silver thiophosphate (010)/SrMg2N2(0001) interface / r²SCAN+rVV10 / W_sep: 0.97 J m⁻² / minimum interfacial distance: 2.33 angstrom / potential step due to the interface dipole: 1.86 eV
HfSiS(001)/Sb2TeSe2(0001) interface / r²SCAN+rVV10 (remark: this method failed a lab check: work of separation) / W_sep: 0.34 J m⁻²